First-principles data

* Tb2Mo3Si4 (P2_1/c), (001) slab, outermost layer Mo, subsurface Tb: r²SCAN work function φ 3.48 eV
* YCu2Ge2 (I4/mmm), (001) slab, outermost layer Ge, subsurface 2 Cu: r²SCAN work function φ 4.74 eV
* Au2TiAl (Fm-3m), (111) slab, outermost layer Au, subsurface Ti: r²SCAN work function φ 4.76 eV
* Sr2Au3Si (Pmm2), (010) slab, outermost layer SrAuSi, subsurface SrAu2: r²SCAN work function φ 3.40 eV